Simulation summary

compound & space group & functional & average volume per atom [A^3/atom] \\
\hline
In2Al3P4Sb & Imm2 & PET-OMat-S (machine-learned potential) & 24.7 \\